First-principles data

ωB97M-V/SMD//B3LYP-D4 with no outer waters predicts that the aqueous species TiO(C<sub>6</sub>H<sub>5</sub>NO<sub>2</sub>)(H<sub>2</sub>O)<sub>4</sub>²⁺ (distorted octahedral, singlet, ligand bound by 1 carboxyl O, protonated at ring N; ligand, in any protonation state: picolinate) has a Ti–ligand Wiberg bond order (carboxyl O donor) of 0.50, a Ti–oxo bond order (Wiberg) of 2.07, a lowest Ti–OH2 Wiberg bond index of 0.14 and a max. WBI(Ti–OH2) of 0.40.